DFT results

When cubic FeNi₃(100) grown on cubic CaO(100) is calculated with r2SCAN+rVV10, the smallest cross-interface atomic separation is 2.16 Å and the interfacial dipole is 3.39 eV.
When Pm-3n Nb3Ge(100) on P63/mmc BN(0001), fit 2 is calculated with r2SCAN+rVV10, the smallest cross-interface atomic separation is 2.51 Å and the interfacial dipole is 1.06 eV.
We ran r2SCAN+rVV10 on hexagonal TaSi₂(10-11) grown on rhombohedral GaF₃(01-12), lattice match 2 and found that its smallest cross-interface atomic separation is 1.82 Å and its interfacial dipole is -1.52 eV.
We ran r2SCAN+rVV10 on rhombohedral Sb(0001) grown on stannite Cu₂CdSnTe₄(101) and found that its smallest cross-interface atomic separation is 2.92 Å and its interfacial dipole is -0.774 eV.
When fcc Ni(100) grown on monoclinic ScTaO₄(010) is calculated with r2SCAN+rVV10, the smallest cross-interface atomic separation is 1.94 Å and the interfacial dipole is 1.10 eV.
When trigonal SiO₂(10-10) grown on rhombohedral MgPSe₃(0001) is calculated with r2SCAN+rVV10, the smallest cross-interface atomic separation is 1.60 Å.
When hexagonal Hf(10-10) grown on trirutile ZnSb₂O₆(101) is calculated with r2SCAN+rVV10, the smallest cross-interface atomic separation is 1.95 Å and the interfacial dipole is -1.82 eV.
We ran r2SCAN+rVV10 on P63/mmc Co(10-10) on P4/nmm CaHBr(001) and found that its smallest cross-interface atomic separation is 2.60 Å and its interfacial dipole is 1.18 eV.
When Fm-3m CoSi2(111) on Cm ScAl3N4(010) [wurtzite (11-20)] is calculated with r2SCAN+rVV10, the smallest cross-interface atomic separation is 1.69 Å and the interfacial dipole is 2.34 eV.
We ran r2SCAN+rVV10 on trigonal ZrTe₂(0001) grown on cubic CaF₂(111) and found that its smallest cross-interface atomic separation is 3.55 Å and its interfacial dipole is -0.0791 eV.
We ran r2SCAN+rVV10 on hexagonal Zn(0001) grown on hexagonal AlN(10-10) and found that its smallest cross-interface atomic separation is 2.00 Å and its interfacial dipole is 0.450 eV.
When cubic Fe(111) grown on cubic Cs₂TeCl₆(111) is calculated with r2SCAN+rVV10, the smallest cross-interface atomic separation is 2.28 Å and the interfacial dipole is -0.360 eV.
We ran r2SCAN+rVV10 on tetragonal Sr₂Nb₅O₉(001) grown on cubic NaBr(100) and found that its smallest cross-interface atomic separation is 2.72 Å and its interfacial dipole is -1.07 eV.
We ran r2SCAN+rVV10 on fcc Au(111) grown on trigonal Mg₄Ta₂O₉(0001) and found that its smallest cross-interface atomic separation is 2.84 Å and its interfacial dipole is 1.16 eV.
We ran r2SCAN+rVV10 on orthorhombic perovskite NaMgF₃(010) grown on rhombohedral LaAlO₃(01-12), lattice match 3 and found that its smallest cross-interface atomic separation is 1.92 Å.
We ran r2SCAN+rVV10 on Fm-3m Pt(100) on P4/nmm PbClF(001) and found that its smallest cross-interface atomic separation is 2.36 Å and its interfacial dipole is 0.338 eV.